Simulation summary

When a complex of Ti on the Hf site and F on the O site in ferroelectric orthorhombic hafnium dioxide (charge 0, spin 1/2, on the O site with 3 Hf at a mean 2.10 Å, about C1 symmetry, nucleus: Ti with 6 O at 2.04 to 2.39 Å and 1 F at 2.15 Å, part of the defect and with the most spin) is calculated with DD-PBE0 on HSE06 geometries (remark: transition-metal guests' couplings missed their lab check; much of the isotropic part may be the PAW potential's error; the electron may be partly the host's own; the orbital term is left out, and may be large), the ⁴⁷Ti isotropic hyperfine coupling constant is 45.5 MHz.
We ran DFT-HSE06 on Zn on Ti's site in rutile TiO2 (P42/mnm) (charge -1, spin 1/2, about Cs symmetry, nucleus: Ti with 6 O at 1.92 to 2.03 Å, 4.52 Å from the atom with the most spin, mean of 2 alike) (remark: this charge is never the stable one) and found that its ⁴⁷Ti isotropic hyperfine coupling constant is -0.31 MHz, its axial component of the ⁴⁷Ti hyperfine tensor, (A∥ − a_iso)/2 is -0.16 MHz, its CQ(⁴⁷Ti) is -18.7 MHz, its ηQ is 0.31 and its Voronoi atomic spin population ρ is 0.000 electrons.